Simulation summary

Q: What does r²SCAN give for an O vacancy (charge +1; the missing O was bonded to 1 In, 1 Ga and 2 Zn; nearest metals Zn at 1.9 Å, Ga at 2.0 Å, In at 2.5 Å, Zn at 2.9 Å and Ga at 3.7 Å) in amorphous phase of InGaZnO$_{4}$ (3 K/ps quench) (remark: not checked against measurements; a learned potential made the glass; this form is never the stable one in HSE06)?
A: The rms EPR linewidth ΔB$_{rms}$ (whole pattern, In, Ga and H hyperfine structure) is 122.2 mT, the square root of the second central moment of the full EPR spectrum due to In, Ga and H hyperfine interactions without the nucleus contributing most is 17.3 mT and the participation ratio (PR) of the spin density as a fraction of a roughly 170-atom cell is 0.031.